Within DFT-PBEsol, Hf2SnGeO8 (space group P2/m) is found to have a bulk modulus of 217 GPa.